r²SCAN gives the (100) surface of SbTeSe (C2/m) (12.5 Å film) a mean nearest-neighbor separation of 2.749 Å, a film thickness t from the outermost nuclear positions of 10.05 Å and a separation of the closest pair of atoms of 2.633 Å.

r²SCAN predicts that the (010) surface of Hg₅SeTe₄ (Cm) (4.6 Å film) has a mean nearest-neighbor separation of 2.715 Å, a film thickness t from the outermost nuclear positions of 2.918 Å and a separation of the closest pair of atoms of 2.592 Å.

PBEsol gives a (010) film of Au₃In₅Sn (about 14 Å thick ({110} on the underlying cubic axes), with Sb for the outermost In) a mean nearest-neighbor separation of 2.812 Å, a vertical height h between the lowest and highest atoms of 11.75 Å and a substituent–host nearest-neighbor distance in the film of 2.824 Å.

PBEsol gives the (100) surface of SrFeCoSi₂ (I4̄m2) (7.9 Å film) a mean nearest-neighbor separation of 2.370 Å, a film thickness t from the outermost nuclear positions of 6.270 Å and a separation of the closest pair of atoms of 2.164 Å.